Calculated properties

## tetragonal ZnCu6Ni in No. 123, Ni_Zn⁰ center, 32-atom cell, from the pure elements
GGA-PBEsol results
formation energy: 0.3 eV

## rhombohedral ZnCs4As2 in No. 166, Va_Zn⁰ center, 28-atom cell, from the pure elements
PET-OMat-S (machine-learned potential) results
formation energy: 1.6 eV

## triclinic MnAg3P2O8 in No. 2, Va_O⁰ center (site 1 of 4), 42-atom cell, from the pure elements
HSE results
formation energy: 4.0 eV

## triclinic Ga2In5AsSb6 in No. 1, Va_Sb⁰ center (site 1 of 6), 28-atom cell, from the pure elements
GGA-PBEsol results
remark: doubtful
formation energy: 2.4 eV

## WC-type ZrSe in P-6m2, neutral H interstitial, 54-atom cell, Se-rich
BEEF-vdW results
remark: doubtful: it includes the strain energy of another functional's geometry
formation energy: -0.1 eV

## tetragonal Ti2Ba3O6 in No. 139, Va_Ti⁰ center, 44-atom cell, from the pure elements
SevenNet-0 (machine-learned potential) results
formation energy: 0.4 eV

## orthorhombic AlCu5Ag6 in No. 38, Va_Ag⁰ center (next to 6 Ag and 6 Cu), 36-atom cell, from the pure elements
MACE-MPA-0 (machine-learned potential) results
formation energy: 0.8 eV

## V2NiCu in P4/mmm, neutral V-on-Ni antisite, 36-atom cell, from the pure elements
MACE-MPA-0 (machine-learned potential) results
formation energy: 0.6 eV

## monoclinic In2Zn3Ge3N8 in No. 6, Va_N⁰ center (site 6 of 8), 32-atom cell, from the pure elements
r2SCAN+D3(BJ)-ATM results
remark: doubtful: it includes the strain energy of another functional's geometry
formation energy: 2.0 eV

## orthorhombic TiHfGe2O8 in No. 44, Va_O⁰ center (site 1 of 4), 24-atom cell, from the pure elements
MACE-MPA-0 (machine-learned potential) results
formation energy: 4.3 eV

## Ti2MnPt2PdAl2 in P-4m2, neutral Pt vacancy (next to 4 Al, 4 Mn and 4 Ti), 32-atom cell, from the pure elements
GGA-PBEsol results
formation energy: 3.0 eV

## tetragonal Sn4GaMg3Sr2 in No. 115, Ga_Sn⁰ center (site 2 of 3), 30-atom cell, from the pure elements
GGA-PBEsol results
remark: doubtful
formation energy: 0.2 eV

## ScAl2B3N6 in Cm, neutral B vacancy (site 2 of 3), 36-atom cell, from the pure elements
HSE results
remark: doubtful: it includes the strain energy of another functional's geometry
formation energy: 4.1 eV

## tetragonal SnZn2Rh4Si in No. 123, Va_Rh⁰ center, 32-atom cell, from the pure elements
HSE results
remark: doubtful: it includes the strain energy of another functional's geometry
formation energy: 1.7 eV

## monoclinic SnLi2GeS4 in No. 8, Va_Ge⁰ center, 32-atom cell, from the pure elements
r2SCAN+SOC results
remark: doubtful: it includes the strain energy of another functional's geometry
formation energy: 3.2 eV

## rhombohedral KRb4H5 in No. 166, K_i⁰ center, 40-atom cell, from the pure elements
LDA results
remark: doubtful: it includes the strain energy of another functional's geometry
formation energy: 1.6 eV

## orthorhombic RuTaSi in No. 62, Va_Ta⁰ center, 24-atom cell, from the pure elements
HSE results
remark: doubtful: it includes the strain energy of another functional's geometry
formation energy: 3.9 eV

## InGa6AlN8 in F-43m, neutral Ga interstitial, 32-atom cell, from the pure elements
LDA results
remark: doubtful: it includes the strain energy of another functional's geometry
formation energy: 8.0 eV

## BaCuBiTe3 in P-1, neutral Cu vacancy, 36-atom cell, from the pure elements
r2SCAN+D3(BJ)-ATM results
remark: doubtful: it includes the strain energy of another functional's geometry
formation energy: 0.3 eV

## La5Zn3 in P4/mmm, neutral Zn interstitial, 32-atom cell, Zn-rich
GGA-PBEsol results
formation energy: 0.9 eV

## trigonal Ge6SSe3Te2 in No. 156, Va_Te⁰ center (site 2 of 2), 36-atom cell, from the pure elements
PBEsol+SOC results
remark: doubtful: it includes the strain energy of another functional's geometry
formation energy: 2.3 eV

## TiRh4Zn2Ga in P4/mmm, neutral Zn-on-Ga antisite, 32-atom cell, from the pure elements
PET-OMat-S (machine-learned potential) results
formation energy: 0.6 eV

## tetragonal Cu2TiZrSi4 in No. 99, Va_Si⁰ center (next to 4 Si, 2 Ti and 2 Zr), 32-atom cell, from the pure elements
LDA results
remark: doubtful: it includes the strain energy of another functional's geometry
formation energy: 2.5 eV

## monoclinic NiMo9Si6 in No. 5, Va_Si⁰ center (next to 9 Mo and 1 Ni), 32-atom cell, from the pure elements
r2SCAN+SOC results
remark: doubtful: it includes the strain energy of another functional's geometry
formation energy: 3.1 eV